Simulation summary

With optPBE-vdW, we obtain for Mg2GeO4 (magnesium orthogermanate) in Imma (remark: doubtful) a hole mass (harmonic mean over directions) of 2.466 m_e.